{"compound": "CdI2-type SiS2", "method": "HSE06", "theoretical smallest valence-to-conduction band separation at the same k-point [eV]": 2.82}
{"compound": "VCoB", "space_group": "Pnma, no. 62", "system": "face: (1 1 2)", "method": "PBEsol, with faces that a learned potential relaxed and DFT didn't", "nanoparticle formation energy ΔE_f at a size of 5 nm, using slab models relaxed only with a machine-learned interatomic potential [eV/atom]": -0.366}